First-principles data

| Formula | Space group | Theory | Remark | Residual resistivity per at.% excess Sc in the dilute limit, with Sc_Al antisite defects [μΩ·cm] |
|---|---|---|---|---|
| ScAl | Pm-3m, cubic | r2SCAN + defect scattering theory | not checked against measurements; may not be converged with the cell's size; it's magnetic in only some functionals | 16.6 |
| Al3Sc | Pm-3m | PBEsol + defect scattering theory | not checked against measurements; this defect holds the excess only above a site fraction of about 3e-09 at 400 °C | 16.2 |